Benchmark for α-Al2O3 (R-3c)

C12
- expt.: 163 GPa (corundum, single crystal, adiabatic)
- expt.: 162 GPa (corundum, 298 K)
- expt.: 158 GPa (sapphire, single crystal)
- calculated, optB86b-vdW: 153 GPa
- calculated, HSE06: 166 GPa
- calculated, PBE0: 166 GPa
- calculated, r2SCAN: 163 GPa
- calculated, PBE+D3: 153 GPa
- calculated, r²SCAN+D3: 165 GPa
- calculated, rev-vdW-DF2: 152 GPa
- calculated, LDA: 165 GPa
- calculated, rigid-ion Morse (force field): 197.1 GPa
- calculated, PBEsol: 156 GPa
- calculated, PBE: 149 GPa
- calculated, B3LYP: 160 GPa
- calculated, vdW-DF2: 141 GPa
- calculated, HSEsol: 172 GPa

C66
- expt.: 167.2 GPa (trigonal (rhombohedral), single crystal)
- expt.: 168 GPa (sapphire, single crystal)
- calculated, RPBE: 143 GPa
- calculated, PBE: 149 GPa
- calculated, revPBE: 145 GPa
- calculated, r2SCAN: 168 GPa
- calculated, PBE0: 167 GPa
- calculated, optB86b-vdW: 156 GPa
- calculated, SCAN: 172 GPa
- calculated, HSE06: 167 GPa
- calculated, LAK: 174 GPa
- calculated, AM05: 157 GPa
- calculated, HSE06+D3: 174 GPa
- calculated, PBEsol: 155 GPa
- calculated, rVV10: 149 GPa
- calculated, LDA: 164 GPa

Lattice thermal conductivity at 300 K
- expt.: 36 W/(m K) (thermal conductivity, corundum (sapphire), 298 K)
- expt.: 30 W/(m K) (thermal conductivity, α, 298 K)
- expt.: 0.35 W/(cm K), or 35 W/(m K) (thermal conductivity, sapphire, 300 K)
- expt.: 40 W/(m K) (thermal conductivity, α, approximate)
- calculated, Boltzmann equation in PET-MAD, on a structure that the potential relaxed and DFT didn't, by the Boltzmann equation in a learned potential: 31.28 W/(m K)
- calculated, Boltzmann equation in the hybrid HSE06: 35.72 W/(m K)
- calculated, Boltzmann equation in PBEsol: 34.68 W/(m K)
- calculated, Boltzmann equation in the hybrid HSE06, by the Boltzmann equation in HSE06: 35.72 W/(m K)
- calculated, r2SCAN: 36 W/(m K)
- calculated, Boltzmann equation in r²SCAN+rVV10: 37.89 W/(m K)
- calculated, Boltzmann equation in r²SCAN: 35.85 W/(m K)
- calculated, Slack's formula on r²SCAN's elastic constants: 52.6 W/(m K)